First-principles data

formula	symmetry	case	theory	remark	result
Pt12W	No. 204	neutral H interstitial, 26-atom cell	r²SCAN	-	D(E) averaged from about 0.4 eV below to about 0.4 eV above E_F 0.968 states/eV per atom
stannite copper zinc germanium sulfide	-	W incorporated on the Ge sublattice, 1 in 4	BEEF-vdW	doubtful: the moment doesn't fit the electron count, so bands are partly filled on this k-mesh	net spin magnetic moment per cell 1.704 μ_B; largest on-site spin moment 1.125 μ_B
HfCu4Zn4	I4/mmm	(100) surface, 8.4 Å film	rev-vdW-DF2	doubtful	D(E) averaged from about 0.2 eV below to about 0.2 eV above E_F 0.338 states/eV per atom
kyanite (Al2SiO5)	-	Li incorporated on the Si sublattice (site 2 of 2), 1 in 8	optB88-vdW	doubtful: it includes the strain energy of another functional's geometry	substitutional energy 9.08 eV
Ga3Ni4Y2Si	No. 115	neutral missing Ga atom (5-fold site), 30-atom cell, from the pure elements	SOGGA	doubtful: it includes the strain energy of another functional's geometry	formation energy 2.70 eV
Ba3SiO5	I4/mcm	Cu substituting for Si, 1 in 4	r²SCAN	-	net spin magnetic moment per cell 3 μ_B; largest on-site spin moment 1.028 μ_B
InAlScYN4	No. 8	-	AM05	doubtful: it includes the strain energy of another functional's geometry	ΔH_mix relative to YSc2InN4 (C2/m) and YAl2InN4 (C2/m) 33.64 meV atom⁻¹
SrHfP2O8	C2/m	-	HSE	-	theoretical widest DOS gap near the Fermi level E_F 6.612 eV; theoretical energy separation between the highest filled and lowest empty states 6.612 eV
Al4GaIr	No. 141	-	PET-OMAD-S (machine-learned potential)	-	single-crystal elastic constant C44 52.92 GPa; VRH Poisson's ratio 0.288; polycrystalline longitudinal sound velocity 5.086 km/s; polycrystalline transverse sound velocity 2.773 km/s; elastic Debye temperature θ_D 355.0 K
NbKP2O8	No. 15	Ge incorporated on the P sublattice, 1 in 8	r²SCAN+D3(BJ)	-	net spin magnetic moment per cell 1 μ_B; largest on-site spin moment 0.663 μ_B
Ti2Hf2Sr4O11	No. 6	-	r²SCAN	-	theoretical E_gap 0.00 eV
BaCoSeSO8	Cm	-	HSE	doubtful: it includes the strain energy of another functional's geometry	ΔH_mix relative to BaCoS2O8 (C2/m) and BaCoSe2O8 (C2/m) 5.208 meV atom⁻¹
ScYAsTe	No. 160	-	SevenNet-0 (machine-learned potential)	-	single-crystal elastic constant C44 28.65 GPa; VRH Poisson's ratio 0.306; polycrystalline longitudinal sound velocity 4.266 km/s; polycrystalline transverse sound velocity 2.257 km/s; elastic Debye temperature θ_D 255.9 K
Ti3S4Te2	No. 12	-	rVV10	-	D(E) averaged from about 0.4 eV below to about 0.4 eV above E_F 0.429 states/eV per atom; polycrystalline shear modulus in the Voigt-Reuss-Hill approximation 18.72 GPa; polycrystalline Young's modulus (Hill) 46.44 GPa; VRH Poisson's ratio 0.241
Cu2RuY8(100) surface	No. 12	8.1 Å film	SG4	-	workfunction 2.95 eV
barium oxide (BaO)	-	(10-10) thin film, about 8 Å thick, with Pb for the outermost Ba	PBEsol+SOC	-	theoretical E_gap 1.14 eV